First-principles data

Calculations on an In atom (bonded to 4 O; to 5 O without the defect; 2.27 Å from the defect) at an O vacancy (charge +2; the missing O was bonded to 2 In, 1 Ga and 1 Zn; nearest metals In at 2.3 Å, Zn at 2.4 Å, In at 2.4 Å, Ga at 2.7 Å and Zn at 3.2 Å) in amorphous InGaZnO4 cooled from the melt at 3 K/ps with LAK on r2SCAN geometries (remark: such values missed their lab check, which had only other elements; a learned potential made the glass) yield an indium-115 quadrupolar coupling C_Q of 366 MHz.